| compound | case | functional | remark | result |
|---|---|---|---|---|
| an extra Ni atom in amorphous Ni50Ta50 | relaxed from the largest voids, mean over sites | RPBE on r2SCAN geometries | the same calculation in r2SCAN missed its lab check; a learned potential made the glass; other atoms move most in some hops; single hops understate the barrier to diffusion | barrier of the easiest single hop 1.30 eV |
| an extra Pd atom in amorphous Cu50Ta50 | relaxed from the largest voids, mean over sites | RPBE on r2SCAN geometries | the same calculation in r2SCAN missed its lab check; a learned potential made the glass; single hops understate the barrier to diffusion | barrier of the easiest single hop 1.22 eV |
| an extra Zr atom in amorphous Ni50Ta50 | relaxed from the largest voids, mean over sites | DFT-r2SCAN | this method missed its lab check; a learned potential made the glass; single hops understate the barrier to diffusion | barrier of the easiest single hop 1.71 eV |
| an extra Zn atom in amorphous Ni60Nb40 | relaxed from the largest voids, mean over sites | RPBE on r2SCAN geometries | the same calculation in r2SCAN missed its lab check; a learned potential made the glass; single hops understate the barrier to diffusion | barrier of the easiest single hop 1.16 eV |
| interstitially incorporated Re in amorphous Ti42Si8N50 | largest interstitial voids as initial sites, relaxed, arithmetic mean over sites | PBEsol on r2SCAN geometries | the same calculation in r2SCAN missed its lab check; a learned potential made the glass; the glass settled further at some sites; single hops understate the barrier to diffusion | barrier of the easiest single hop 1.68 eV; solution energy at the easiest hop's saddle (against bulk Re) 2.30 eV |
| an extra Ge atom in amorphous TiB2 | relaxed from the largest voids, mean over sites | RPBE on r2SCAN geometries | the same calculation in r2SCAN missed its lab check; a learned potential made the glass; other atoms move most in some hops; the glass settled further at some sites; some hops end in hardly any well; some hops don't start from their lowest state; single hops understate the barrier to diffusion | barrier of the easiest single hop 1.78 eV |
| interstitially incorporated Ga in amorphous Mo2C | largest interstitial voids as initial sites, relaxed, arithmetic mean over sites | RPBE on r2SCAN geometries | the same calculation in r2SCAN missed its lab check; a learned potential made the glass; single hops understate the barrier to diffusion | barrier of the easiest single hop 1.40 eV; solution energy at the easiest hop's saddle (against bulk Ga) 2.68 eV |
| an extra Pd atom in amorphous Pd80Si20 | relaxed from the largest voids, mean over sites | PBEsol on r2SCAN geometries | the same calculation in r2SCAN missed its lab check; a learned potential made the glass; some hops end in hardly any well; single hops understate the barrier to diffusion | barrier of the easiest single hop 1.03 eV |
| an extra Ag atom in amorphous Ir45Ta55 | relaxed from the largest voids, mean over sites | PBEsol on r2SCAN geometries | the same calculation in r2SCAN missed its lab check; a learned potential made the glass; other atoms move most in some hops; single hops understate the barrier to diffusion | barrier of the easiest single hop 2.19 eV |
| interstitially incorporated Li in amorphous W4N | largest interstitial voids as initial sites, relaxed, arithmetic mean over sites | DFT-r2SCAN | this method missed its lab check; a learned potential made the glass; some hops don't start from their lowest state; single hops understate the barrier to diffusion | barrier of the easiest single hop 1.51 eV; solution energy at the easiest hop's saddle (against bulk Li) 1.68 eV |
| interstitially incorporated Zn in amorphous Ru72B28 | largest interstitial voids as initial sites, relaxed, arithmetic mean over sites | PBEsol on r2SCAN geometries | the same calculation in r2SCAN missed its lab check; a learned potential made the glass; some hops end in hardly any well; single hops understate the barrier to diffusion | barrier of the easiest single hop 1.52 eV |
| interstitially incorporated Bi in amorphous Ni55W45 | largest interstitial voids as initial sites, relaxed, arithmetic mean over sites | DFT-r2SCAN | this method missed its lab check; a learned potential made the glass; other atoms move most in some hops; single hops understate the barrier to diffusion | barrier of the easiest single hop 1.87 eV |
| an extra Nb atom in amorphous Ru72B28 | relaxed from the largest voids, mean over sites | DFT-r2SCAN | this method missed its lab check; a learned potential made the glass; other atoms move most in some hops; single hops understate the barrier to diffusion | barrier of the easiest single hop 2.40 eV |
| interstitially incorporated La in amorphous Ru37Ta37N26 | largest interstitial voids as initial sites, relaxed, arithmetic mean over sites | DFT-r2SCAN | this method missed its lab check; a learned potential made the glass; other atoms move most in some hops; single hops understate the barrier to diffusion | barrier of the easiest single hop 2.82 eV; solution energy at the easiest hop's saddle (against bulk La) 3.27 eV |
| an extra Li atom in amorphous W64B20N16 | relaxed from the largest voids, mean over sites | DFT-r2SCAN | this method missed its lab check; a learned potential made the glass; the glass settled further at some sites; single hops understate the barrier to diffusion | barrier of the easiest single hop 2.18 eV; solution energy at the easiest hop's saddle (against bulk Li) 1.82 eV |
| an extra In atom in amorphous MoN | relaxed from the largest voids, mean over sites | PBEsol on r2SCAN geometries | the same calculation in r2SCAN missed its lab check; a learned potential made the glass; some hops end in hardly any well; other atoms move most in some hops; single hops understate the barrier to diffusion | barrier of the easiest single hop 1.77 eV; solution energy at the easiest hop's saddle (against bulk In) 2.91 eV |
| interstitially incorporated Be in amorphous Ir45Ta55 | largest interstitial voids as initial sites, relaxed, arithmetic mean over sites | RPBE on r2SCAN geometries | the same calculation in r2SCAN missed its lab check; a learned potential made the glass; single hops understate the barrier to diffusion | barrier of the easiest single hop 1.22 eV |
| interstitially incorporated P in amorphous Ta50Si20N30 | largest interstitial voids as initial sites, relaxed, arithmetic mean over sites | DFT-r2SCAN | this method missed its lab check; a learned potential made the glass; the glass settled further at some sites; single hops understate the barrier to diffusion | barrier of the easiest single hop 1.40 eV; solution energy at the easiest hop's saddle (against bulk P) 1.43 eV |
| interstitially incorporated Re in amorphous Hf41Si11N48 | largest interstitial voids as initial sites, relaxed, arithmetic mean over sites | PBEsol on r2SCAN geometries | the same calculation in r2SCAN missed its lab check; a learned potential made the glass; single hops understate the barrier to diffusion | barrier of the easiest single hop 1.62 eV; solution energy at the easiest hop's saddle (against bulk Re) 2.62 eV |
| interstitially incorporated Sb in amorphous Cu50Zr50 | largest interstitial voids as initial sites, relaxed, arithmetic mean over sites | RPBE on r2SCAN geometries | the same calculation in r2SCAN missed its lab check; a learned potential made the glass; other atoms move most in some hops; single hops understate the barrier to diffusion | barrier of the easiest single hop 0.92 eV |
| interstitially incorporated Ga in amorphous Ti42Si8N50 | largest interstitial voids as initial sites, relaxed, arithmetic mean over sites | DFT-r2SCAN | this method missed its lab check; a learned potential made the glass; the glass settled further at some sites; other atoms move most in some hops; single hops understate the barrier to diffusion | barrier of the easiest single hop 2.02 eV; solution energy at the easiest hop's saddle (against bulk Ga) 2.50 eV |
| interstitially incorporated Hf in amorphous Cu50Ta50 | largest interstitial voids as initial sites, relaxed, arithmetic mean over sites | DFT-r2SCAN | this method missed its lab check; a learned potential made the glass; some hops end in hardly any well; single hops understate the barrier to diffusion | barrier of the easiest single hop 1.48 eV |
| interstitially incorporated B in amorphous W39Si23N38 | largest interstitial voids as initial sites, relaxed, arithmetic mean over sites | PBEsol on r2SCAN geometries | the same calculation in r2SCAN missed its lab check; a learned potential made the glass; some hops end in hardly any well; single hops understate the barrier to diffusion | barrier of the easiest single hop 1.05 eV; solution energy at the easiest hop's saddle (against bulk B) 0.89 eV |
| interstitially incorporated Pt in amorphous W50Si20N30 | largest interstitial voids as initial sites, relaxed, arithmetic mean over sites | PBEsol on r2SCAN geometries | the same calculation in r2SCAN missed its lab check; a learned potential made the glass; single hops understate the barrier to diffusion | barrier of the easiest single hop 1.57 eV; solution energy at the easiest hop's saddle (against bulk Pt) 1.34 eV |